Calculated properties

[r²SCAN] monoclinic HfO₂ with a (102) twin boundary: shortest Hf–Hf interatomic distance = 3.15 Å, minimum Hf–O interatomic distance = 2.02 Å, shortest O–O interatomic distance = 2.52 Å
[rev-vdW-DF2] Hf₂P (Pnnm): nearest-neighbour Hf-Hf distance = 3.018 Å, d_min(Hf-P) = 2.591 Å
[r²SCAN] Σ83 (735)[11-2] symmetric tilt grain boundary in rock-salt HfN: minimum Hf–Hf separation = 2.96 Å, closest Hf-N approach = 2.06 Å, minimum N–N separation = 2.68 Å
[r²SCAN] [11̄00] symmetric tilt grain boundary with boundary plane (112̄2) in hcp Hf: minimum Hf–Hf separation = 2.98 Å